## CuSnF₆ (R3̄, no. 148), [0001] axis strained uniaxially by -1%
PBE results
net magnetic moment: 0.1 μB per atom

## wurtzite cadmium monosulfide (P6₃mc, no. 186), ε_biax = +0.8% in the (0001) plane
PBE results
lowest optical phonon at the zone centre (negative if imaginary): 43.72 cm⁻¹

## InAlO₃ (I4/mcm, no. 140)
HSE06@PBE results
calculated band gap: 2.0 eV

## rock-salt ScN (Fm-3m)
HSE06 results
calculated smallest direct gap: 2.028 eV
experimental value: smallest direct gap = 2.1 eV (rock-salt)

## Nb₂VN₃ (P6̄m2, no. 187), ε_biax = +1.2% in the (0001) plane
r2SCAN results
strain normal to the (0001) plane: -0.380 %

## LiScS2 (R-3m), -3% biaxial strain in the (0001) plane, other dimensions held
PBE results
remark: without LO-TO splitting
highest zone-center phonon frequency: 390 cm⁻¹

## tetragonal potassium metaniobate
PBEsol results
lattice constant a: 3.959 Å
lattice constant c: 4.076 Å
density: 4.678 g/cm³
experimental value: a = 3.997, c = 4.063 Å (tetragonal); KNbO3 (distorted perovskite, Amm2): density = 4.62 g/cm³

## ordered MnSe₀.₅Te₀.₅, two-dimensional crystal
RPBE results
remark: doubtful
work function: 4.4 eV